Calculated properties

We ran r²SCAN+rVV10 on PdGe₃Te₄ (Imm2) and found that its density of states at the Fermi level is 0.27 per eV per atom.